According to PET-MAD-S 1.6 (machine-learned potential), orthorhombic PtNiAl2 (Pmn2_1, No. 31) (-4.5% [010] uniaxial strain) has an elastic strain energy of 9.999 meV per atom and a uniaxial tensile stress (negative in compression) of -4.646 GPa.

According to SevenNet-0 (machine-learned potential), Nb4AsP3 (C2) (+1.6% biaxial strain in the (001) plane) has an elastic strain energy of 6.653 meV per atom and an avg. in-plane stress (+ = tension) of 3.932 GPa.

At the DFT-PBEsol level, orthorhombic SnSi3Ge4 (Amm2, No. 38) (+2.4% [010] uniaxial strain) shows an elastic strain energy of 4.509 meV per atom and a uniaxial tensile stress (negative in compression) of 2.655 GPa.

At the GFN1-xTB (tight binding) level, wurtzite AlAs (P6_3mc, No. 186) (-3.6% [11-20] uniaxial strain) shows an elastic strain energy of 7.615 meV per atom and a uniaxial tensile stress (negative in compression) of -3.275 GPa.